DFT results

Hf3Pd2Al3 (P-62m), -2% [1-100] uniaxial strain by DFT (PBEsol) => volume 18 Å³ per atom
Na2TlNbO4 (I-42m) by DFT (r2SCAN) => formation energy -2.2 eV per atom
Ga3Al5Sb7As (R3m) by MACE-MPA-0 (machine-learned potential) => formation energy -0.2 eV per atom
KTlBr2 (R-3m), constrained to the KTlI2 lattice by hybrid DFT (HSE06) => calculated smallest direct gap 4.273 eV, shear modulus (Hill average) 4.17 GPa, Young's modulus (Hill average) 9.96 GPa, elastic constant C11 11.48 GPa, elastic constant C12 2.66 GPa, elastic constant C13 2.00 GPa